Calculated properties

K2 Nb1 O4 Rb1 in I4̄2m by SevenNet-l3i5 (machine-learned potential) -> Hill-averaged shear modulus G_H 9.11 GPa, aggregate Young's modulus Y (VRH) 25.04 GPa, elastic modulus C11 53.49 GPa, elastic modulus C12 27.87 GPa, elastic modulus C13 30.81 GPa, elastic modulus C33 30.89 GPa